rs-MgO (16-f.u. supercell, 4 Mg replaced with Be), +1% equibiaxial strain in the (001) film plane, single quasirandom cell in space group P1, a ≤ b in the pseudocubic frame / r²SCAN+rVV10 (remark: not checked against measurements; includes local shifts around the defects) / mean polar displacement of Mg along a: 0.051 Å / mean polar displacement of Mg along b: 0.055 Å / mean polar displacement of Mg along c: 0.068 Å / ionic polarization from formal charges: 52.5 μC/cm²